Compound	Space group	System	Theory	Remark	Result
amorphous InGaZnO4 with 6.9 OH/nm²	-	band of the Si-O stretch of O bonded to Ga and Si (mixed with the Ga-O stretch of O bonded to Ga and Si; one mode per cell) at the reacting site after the step O-H* + SiMe3(NMe2) → O-SiMe3* + HNMe2, slab model with a cell area of 1.2 nm²	r²SCAN+rVV10	such values missed their lab check in r2SCAN+rVV10; one small patch, and a learned potential made the glass; the product may have lower forms	ω_harm 1002 cm^-1
clean Mo(110)	-	band of the Si-H stretch of SiH bonded to three Mo (one mode per cell) at the reacting site after the step SiH3(NiPr2) → SiH3* + NiPr2*, slab model with a cell area of 1.1 nm²	rev-vdW-DF2	such values missed their lab check in r2SCAN+rVV10; the product may have lower forms	ω_harm 2093 cm^-1
α-cristobalite SiO2(101) slab bearing 4.9 single silanols (≡Si-OH) per square nanometer of surface	-	band of the torsion of OH bonded to Si (mixed with the skeletal bend at B bonded to three O; one mode per cell) at the reacting site after the step B-O-H* + Hf(NMe2)4 → B-O-Hf(NMe2)3* + HNMe2 (earlier: BCl3 binds at O-H and loses Cl as HCl, then H2O replaces the grafted group's Cl with OH, releasing HCl (twice)), slab model with a cell area of 1.6 nm²	r²SCAN+rVV10	such values missed their lab check in r2SCAN+rVV10; the product may have lower forms; less sure, as it couples to atoms that were held	ω_harm 758 cm^-1
GaN	-	Li_Ga–Mn_Ga, charge -2, Cs symmetry, local vibrational mode: the 4th highest of 8, mostly of atoms other than the defect's Li, in a phonon gap	DFT (r2SCAN)	its lab check passed, but had no case like this	harmonic vibrational wavenumber 500 cm^-1; harmonic vibrational wavenumber after ⁷Li → ⁶Li substitution of the defect Li atom 504 cm^-1; harmonic frequency ω with nitrogen-15 substituted for one nitrogen-14 atom at a distance of 2.03 Å from the defect's lithium 493 cm^-1
NH2/NH-terminated β-Si3N4(0001) (6.0 NH2 nm⁻², 6.0 NH nm⁻²)	-	band of the symmetric N-H stretch of weakly hydrogen-bonded NH2 bonded to Si (2 modes per cell) at the reacting site after the step N-H* + HfBr4 → N-HfBr3* + HBr, slab model with a cell area of 1.5 nm²	DFT (PBEsol)	such values missed their lab check in r2SCAN+rVV10; the product may have lower forms	mean harmonic wavenumber weighted by IR intensity 3311 cm^-1
hexagonal La2O3	P-3m1	Si on La's site next to interstitial H, charge -2, C1 symmetry, local vibrational mode: the 4th highest of 5, mainly a stretch of O-Si	DFT (r2SCAN)	its lab check passed, but had no case like this; the structure may be metastable in r2SCAN	harmonic vibrational wavenumber 701 cm^-1; harmonic LVM frequency ω with ³⁰Si instead of ²⁸Si as the defect Si atom 694 cm^-1; harmonic vibrational frequency with ¹⁸O substituted for ¹⁶O at an O site 1.71 Å from the defect Si atom 680 cm^-1
hydroxylated m-HfO2(001) (7.6 μ-OH per nm²)	-	loss peak (mostly the bend of OH bonded to two Hf) in the infrared difference spectrum (after less before, reacting groups only, field normal to the surface, 20 cm-1 line width) of the step O-H* + MoO2Cl2 → O-MoO2Cl* + HCl, slab model with a cell area of 1.1 nm²	r²SCAN+rVV10	such values missed their lab check in r2SCAN+rVV10; the product may have lower forms	ω_harm 1104 cm^-1
otherwise H-covered Si(110)	-	band of the bend of SiH bonded to Ge and two Si (2 modes per cell) beside the reacting site before the step Si2H6(g) → Si2H5* + H* (at two bonded surface atoms (bare Si and bare Ge)), 1.3 nm² cell	DFT (PBEsol)	-	mean harmonic wavenumber weighted by IR intensity 583 cm^-1
clean Ir(111)	-	band of the Ir-H stretch of IrH bonded to 9 Ir (2 modes per cell) at the reacting site after the step H2 → H* + H* (H2 dissociates at a bond to H), slab model with a cell area of 1.0 nm²	DFT (PBEsol)	such values missed their lab check in r2SCAN+rVV10; the product may have lower forms	mean harmonic wavenumber weighted by IR intensity 2176 cm^-1
bare Rh(111)	-	band of the C-O stretch of O bonded to C and Rh (one mode per cell) at the reacting site after the step CoCp(CO)2 → Co(C5H5)(CO)* + CO*, 1.0 nm² cell	rev-vdW-DF2	such values missed their lab check in r2SCAN+rVV10; the product may have lower forms	ω_harm 1454 cm^-1
C-type Sc2O3	-	N_O–Zr_Sc, charge 0, C1 symmetry, local vibrational mode: the only one	PBEsol at r²SCAN's lattice	its lab check passed, but had no case like this	harmonic vibrational wavenumber 730 cm^-1
(0001)-oriented α-Al2O3 with a hydroxylated surface (15.3 bridging OH sites/nm²)	-	band of the O-H stretch of weakly hydrogen-bonded OH bonded to two Al (the higher in wavenumber of 2 such; one mode per cell) at the reacting site after the step O-SiMe3* + Al2Me6 → O-Al2Me5* + SiMe4 (earlier: SiMe3(NMe2) binds at O-H and loses NMe2 as HNMe2), slab model with a cell area of 1.4 nm²	rev-vdW-DF2	such values missed their lab check in r2SCAN+rVV10; the product may have lower forms	ω_harm 3728 cm^-1
bare MgO(100)	-	band of the rock of CH3 bonded to Si (the highest in wavenumber of 3 such; 2 modes per cell) at the reacting site after the step SiMe3(NMe2) → SiMe3* + NMe2*, slab model with a cell area of 1.4 nm²	rev-vdW-DF2	such values missed their lab check in r2SCAN+rVV10; the product may have lower forms	mean harmonic wavenumber weighted by IR intensity 827 cm^-1
4H-SiC	P63mc	Al_Si–O_i, 4H polytype, charge 0, Cs symmetry, local vibrational mode: the 2nd highest of 2, mostly of atoms other than the defect's O	PBEsol at r²SCAN's lattice	may lie within the host's longitudinal optical band	harmonic vibrational wavenumber 983 cm^-1
Ru(0001) surface with a (2×2) overlayer of O in hcp hollows at 0.25 ML coverage	-	band of the skeletal bend at CH bonded to two C and Pt (mixed with the rock of CH2 bonded to C and Ru; antisymmetric Pt-C stretch of CH3 bonded to Pt; one mode per cell) at the reacting site after the step Pt(MeCp)Me3 → C9H15Pt* + H* (Pt(MeCp)Me3 dissociates at a C-H bond of the ring's methyl), slab model with a cell area of 1.0 nm²	rev-vdW-DF2	such values missed their lab check in r2SCAN+rVV10; the product may have lower forms	ω_harm 552 cm^-1
wurtzite AlN	P63mc	B on Al's site next to Mg on Al's site, charge 0, Cs symmetry, local vibrational mode: the 2nd highest of 3	RPBE at r²SCAN's lattice	may lie within the host's longitudinal optical band	harmonic vibrational wavenumber 938 cm^-1